According to HSE06 on r2SCAN geometries, an O atom (bonded to 1 In, 1 Ga and 2 Zn; 3.17 Å from the defect) at an O vacancy holding one H (charge +1; as H on metal; the missing O was bonded to 1 In, 1 Ga and 2 Zn; nearest metals Ga at 1.9 Å, Zn at 2.0 Å, In at 2.1 Å, Zn at 2.6 Å and Ga at 3.5 Å) in amorphous phase of InGaZnO4 (270 K/ps quench) (remark: such values missed their lab check; a learned potential made the glass) has a ¹⁷O quadrupolar coupling constant C_Q of 2.82 MHz.

At the r2SCAN level, a substrate-free layer, 1.76 nm thick, parallel to the (111) plane of Rh (#225) (thickness: 8 atomic layers, top-side adsorbate: ordered F at 8 atoms/nm², temperature: 300 K, transport direction: [1-21]) (remark: not checked against measurements) shows a Sharvin conductance per width G_Sh/W at a Fermi-level offset of -0.2 eV of 37.9 G₀/nm, a Sharvin conductance per width G_Sh/W at a Fermi-level offset of -0.1 eV of 37.0 G₀/nm, a Sharvin conductance per width G_Sh/W at a Fermi-level offset of +0.1 eV of 34.4 G₀/nm and a Sharvin conductance per width G_Sh/W at a Fermi-level offset of +0.2 eV of 35.3 G₀/nm.